DFT results

CaPdIn2 in Cmcm, r2SCAN structure, axes a < c < b by DFT-PBEsol -> ballistic conductance per area (across the (111) plane) 0.494 ×10¹⁵ S/m²
Ga-Zn-O in the amorphous phase (Ga:Zn at. ratio 2:1), Ga atom (with a share of the trapped electrons; neighbours O at 1.91, 2.02 and 2.04 Å; nearest metal Zn at 2.63 Å; 1.41 Å from the defect) at an O vacancy holding one H (charge -1; as H on metal; the missing O was bonded to 2 Ga and 1 Zn; nearest metals Ga at 1.4 Å, Zn at 1.5 Å, Ga at 2.1 Å, Zn at 3.1 Å and Ga at 3.3 Å) by r2SCAN ΔSCF (remark: not checked against measurements; a learned potential made the glass; metals trap two of the electrons, and in HSE06 such forms are almost never as stable as charge +1; without the cell's charged background, about 0.2 eV higher per unit of positive charge) -> core-level Ga 2p binding-energy shift (relative to its element's mean in the defect-free film) -0.87 eV
Ti-substituted NiAl(110) (one Al replaced in the terminating Al/Ni plane) by rev-vdW-DF2 -> height of Ti above the clean surface's top atoms 0.03 Å, displacement of Ti from the lattice site 0.03 Å, distance from Ti to the nearest Ni 2.52 Å, distance from Ti to the nearest Al 2.89 Å, Bader charge of Ti 1.19 e, largest displacement of a host atom 0.07 Å
clean (010) face of orthorhombic NiSi (Pnma, shortest axis b), surface Si atom (bonded to 4 Ni, and to O of the adsorbate; level with the adsorbate-free surface's top heavy atom) beside intact adsorbed O2, areal coverage of 0.89 per square nanometer by r2SCAN on r2SCAN+rVV10 geometries (remark: the thin slab distorts; the surface is metastable, as it has a lower form; at best metastable, as a reacted form is lower) -> Bader charge of Si (ground state) 1.12 e, Bader charge of Si (with the core hole, counting its charge) 0.45 e
HfO2 with an amorphous structure, reaction Hf-O + HBr → Hf-Br + H-O of one molecule with one Hf-O bond, attack at the Hf of one HfO6 unit, on a typical 2.21 Å bond whose leaving O is shared by 4 Hf at 92°, 97° and 121° to it by PBE0-D3(BJ) on r2SCAN+rVV10 geometries (remark: a learned potential made the glass; the molecule falls apart with no barrier) -> theoretical gap of the cell at Γ (in the product) 5.90 eV
ferroelectric Pca2_1 Hf0.5Zr0.5O2(111) film sandwiched between Ru(0001) electrodes under short-circuit conditions, single-domain ordered-alloy slab with 6 cation planes, hexagonal close-packed ruthenium strained to match it, abrupt contacts, P = 0 for cubic fluorite, oxygen excess of 1/2 per outermost cation at the top contact, P directed away from it by TASK on r2SCAN+rVV10 geometries (remark: the same calculation in HSE06 missed its lab check) -> electron barrier (interface that the polarization points away from) 2.77 eV, electron barrier (interface that the polarization points toward) 2.44 eV, hole barrier (interface that the polarization points away from) 2.54 eV, hole barrier (interface that the polarization points toward) 2.87 eV
InHfCu2 in Fm-3m by TASK (remark: not checked against measurements) -> product ρλ of resistivity and mean free path (constant mean free path) 12.6 ×10⁻¹⁶ Ω m²
amorphous In-Ga-Zn oxide (In:Ga:Zn = 4:1:1), In atom (neighbours O at 2.01, 2.06, 2.20, 2.22 and 2.36 Å; nearest metal In at 3.08 Å; 2.27 Å from the defect) at an O vacancy (charge +1; the missing O was bonded to 1 In, 1 Ga and 2 Zn; nearest metals Ga at 1.8 Å, In at 2.3 Å, Zn at 2.3 Å, Zn at 2.5 Å and Zn at 3.4 Å) by LAK on r2SCAN geometries (remark: not checked against measurements; a learned potential made the glass; it may ionize in a larger cell; the isotropic part lacks core polarization; this form is never the stable one in HSE06) -> isotropic ¹¹⁵In hyperfine coupling 149 MHz, principal ¹¹⁵In hyperfine value (smallest in size) 126 MHz, principal ¹¹⁵In hyperfine value (middle in size) 131 MHz, principal ¹¹⁵In hyperfine value (largest in size) 192 MHz
gas-phase dissociative electron attachment e⁻ + GeMe2(OMe) → GeMe(OMe) + CH3⁻ by r2SCAN-D4//ωB97X-D3(BJ) (remark: not checked against measurements) -> thermochemical threshold energy at 0 K 1.64 eV
gas-phase reaction PH2(iPr) → PH3 + propene by transition-state theory on CCSD(T)//PBE0-D3(BJ) (remark: not checked against measurements) -> log10 of the high-pressure rate constant in s⁻¹ (200 °C) -17.8, log10 of the high-pressure rate constant in s⁻¹ (300 °C) -12.3, log10 of the high-pressure rate constant in s⁻¹ (400 °C) -8.4
gas-phase reaction ZnMe(OtBu) → ZnMe(OH) + Me2C=CH2 by ωB97M-V//PBE0-D3(BJ) (remark: not checked against measurements) -> activation enthalpy at 298 K (one step) 252.6 kJ/mol, Gibbs energy of activation at 298 K and 1 bar (one step) 250 kJ/mol, Gibbs energy of activation at 500 K and 1 bar (one step) 248 kJ/mol, Gibbs energy of activation at 700 K and 1 bar (one step) 246 kJ/mol
interstitial H in amorphous Ga-Zn-O with an Ga/Zn atomic ratio of 1/1, 162-atom cell, configuration 6, Fermi energy at the conduction band edge, ½H2 reference by DD-PBE0 (remark: a learned potential made the glass; the activation energy is too high, to judge by measurements) -> lowest formation energy plus long-range migration barrier (charge +1) 1.46 eV
pristine p(2×2)-reconstructed Si(100) with buckled dimers, Si atom (in H2ISi; bonded to 2 H and I, and to Si of the surface) of reacted SiH2I2 (split into H2ISi (on Si) and I (on Si)), areal coverage of 0.85 per square nanometer by r2SCAN+rVV10 (remark: other products may be lower) -> bond length Si-H 1.48 Å, bond length Si-I 2.56 Å, bond length Si-Si (to the surface) 2.34 Å, height above the adsorbate-free surface's top heavy atom 1.7 Å
low-density amorphous InGaZnO4 (4.75 g/cm³), O atom (bonded to 1 In and 2 Zn; 3.32 Å from the defect) at interstitial H (charge -1; as H on metal; nearest metals In at 1.7 Å, Zn at 3.2 Å, Ga at 3.4 Å, Ga at 3.7 Å and Zn at 3.8 Å) by HSE06 on r2SCAN geometries (remark: such values missed their lab check; a learned potential made the glass; usually not the lowest form at this charge) -> quadrupole coupling C_Q of ¹⁷O 4.55 MHz
B11 CuTi, (111) single crystal, in-plane transport perpendicular to [1-10], fully diffuse surface scattering (p = 0) by r2SCAN + a Boltzmann size-effect model (remark: not checked against measurements; its bulk resistivity comes from a calculation that missed its lab check) -> thin-film resistivity at 295 K (5 nm thick) 40.5 μΩ cm, thin-film resistivity at 295 K (10 nm thick) 32.6 μΩ cm, thin-film resistivity at 295 K (20 nm thick) 28.5 μΩ cm
gas-phase reaction CH2Br2 → CHBr2 + H by a collision-limit estimate on ωB97M(2)//PBE0-D3(BJ) (remark: not checked against measurements) -> log10 of an upper bound on the high-pressure rate constant in s⁻¹ (200 °C) -27.8, log10 of an upper bound on the high-pressure rate constant in s⁻¹ (300 °C) -19.9, log10 of an upper bound on the high-pressure rate constant in s⁻¹ (400 °C) -14.4
CH4 adsorbed on bare GaAs(110), coverage 0.74 per nm², intact by r2SCAN+rVV10 (remark: this method missed its lab check) -> adsorption energy (negative if bound) -0.19 eV
RhTi2 in I4/mmm by r2SCAN + Boltzmann transport with electron-phonon scattering (remark: this method missed its lab check) -> phonon-limited resistivity at 295 K (along a) 8.08 μΩ cm, phonon-limited resistivity at 295 K (along c) 15.8 μΩ cm, phonon-limited resistivity at 295 K (from the conductivity's mean over directions) 9.65 μΩ cm, electron mean free path at 295 K, as ρλ over the phonon-limited resistivity 15.3 nm
polar orthorhombic (Pca21) Hf0.5Zr0.5O2 with Al on 6.25% of the cation sites and compensating vacancies on 1.56% of the O sites, (111) epitaxial film, biaxial strain of -1%, alloy modelled by one Hf15Zr15Al2O63 SQS, spatially uniform switching via a tetragonal structure by HSE06 on r2SCAN+rVV10 geometries (remark: the tetragonal structure is distorted) -> theoretical band gap (at the transition state) 5.12 eV
fluorinated rutile TiO2(110), with 5.2 terminal F and 5.2 bridging F per nm², band of the Ti-F stretch of F bonded to Ti (mixed with the motion of the slab's own bonds; one mode per cell), A_cell = 1.1 nm² by DFT-PBEsol (remark: one of several forms of this termination) -> mean length of the stretching bonds 1.754 Å
dissociative ionization of gaseous HfF3(NH2) to HfF3⁺ + NH2 + 2e⁻ by electron impact by ωB97M-V//ωB97X-D3(BJ) (remark: not checked against measurements) -> thermochemical threshold energy at 0 K 12.67 eV
Si4O5N2 film on the Si(001) substrate, Si atom (bonded to 3 N at 1.73 to 1.76 Å and 1 Si at 2.38 Å; 1.5 Å from the defect's centre; 2.7 Å into the amorphous Si4O5N2 from the interface) at an O vacancy (charge 0; 1.3 Å into the amorphous Si4O5N2 from the interface) in a stack by DFT-HSE06 (remark: one small model of the interface) -> intrinsic-atomic-orbital (IAO) charge of Si (ground state) 1.11 e
amorphous hydrogenated silicon carbide (a-SiC:H) containing 42 at.% hydrogen (Si40C44H60 model), reaction Si-Si + HF → Si-F + H-Si of one molecule with one Si-Si bond, at one 2.4 Å bond picked for a low transition state, with the attacked Si bonded to 3 C and 1 Si, and the leaving Si to 3 C and 1 Si at angles of 96°, 101° and 118° to the bond, in the product by r2SCAN+rVV10 (remark: the glass is a bond-switching model) -> distance from the attacked Si to the leaving Si 3.65 Å, distance from the attacked Si to the molecule's F 1.63 Å, distance from the molecule's F to the transferred H 4.16 Å, distance from the leaving Si to the transferred H 1.48 Å
c-boron nitride, B vacancy, N_defect = 1e20 cm^-3, charge state -3, free-carrier scattering omitted by r2SCAN + T-matrix and Boltzmann transport (remark: this method missed its lab check on dopants that give free carriers; the defect's scattering is probably a little low; a lower structure may have been missed; this charge state may not be the stable one) -> lattice thermal conductivity at 300 K (free paths limited by boundaries to 20 nm) 53.8 W/(m K), lattice thermal conductivity at 300 K (free paths limited by boundaries to 100 nm) 131 W/(m K), lattice thermal conductivity at 300 K (free paths limited by boundaries to 1000 nm) 265 W/(m K)